Task: estimate the isotropic Eliashberg theory in r2SCAN result for Al2GaMoNb4 [Fmmm].
Answer: superconducting transition temperature from isotropic Eliashberg theory 4.3 K

Q: What does isotropic Eliashberg theory in r2SCAN give for CsSi2 [P-3m1] (spin-orbit: if heavy)?
A: The superconducting transition temperature from isotropic Eliashberg theory is 1.1 K.

Q: What does isotropic Eliashberg theory in r2SCAN give for CoGe2 (cobalt digermanide) [Fm-3m] (spin-orbit: if heavy)?
A: The superconducting transition temperature from isotropic Eliashberg theory is 1.9 K.

Task: estimate the isotropic Eliashberg theory in r2SCAN result for Cu3S4 [Fd-3m] (spin-orbit: if heavy).
Answer: superconducting transition temperature from isotropic Eliashberg theory 6.0 K

Q: What does isotropic Eliashberg theory in r2SCAN give for Nb5PbZr2 [P4/mmm]?
A: The superconducting transition temperature from isotropic Eliashberg theory is 8.7 K.

Q: What does isotropic Eliashberg theory in r2SCAN give for AlB2-type VB2 [P6/mmm]?
A: The superconducting transition temperature from isotropic Eliashberg theory is 0.0 K.

Task: estimate the isotropic Eliashberg theory in r2SCAN result for P2Rh2RuSiTi3 [Amm2] (spin-orbit: if heavy).
Answer: superconducting transition temperature from isotropic Eliashberg theory 2.0 K

Q: What does isotropic Eliashberg theory in PBEsol give for N3YZr2 [P4/nmm]?
A: The superconducting transition temperature from isotropic Eliashberg theory is 7.2 K.